First-principles data

Compound & System & Theory & Remark & Result \\
\hline
monoclinic HfO2(-111) fluorinated to 18.3 F atoms/nm² & N atom (bonded to 3 H, and to Hf of the surface; donating an H bond to F) of intact adsorbed NH3, surface coverage 0.76 nm⁻² & r²SCAN+rVV10 & the surface is metastable, as it has a lower form; a bond of the surface opens & bond length N-H 1.02 Å; bond length N-Hf (to the surface) 2.36 Å; hydrogen-bond length from H to its acceptor (donated to F) 1.90 Å; height above the adsorbate-free surface's top heavy atom 0.2 Å \\
bare β-Si3N4 (0001) surface & N atom (in C5H16NSi2; bonded to H and 2 Si, and to Si of the surface; donating an H bond to N) of reacted SiMe3(NHSiMe3) (split into C5H16NSi2 (on N and Si) and CH3 (on Si)), surface coverage 0.67 nm⁻² & r²SCAN+rVV10 & the surface is metastable, as it has a lower form; other products may be lower & bond length N-H 1.08 Å; shortest bond length N-Si 1.80 Å; longest bond length N-Si 1.87 Å; bond length N-Si (to the surface) 1.86 Å; hydrogen-bond length from H to its acceptor (donated to N) 1.71 Å; height above the adsorbate-free surface's top heavy atom 1.1 Å \\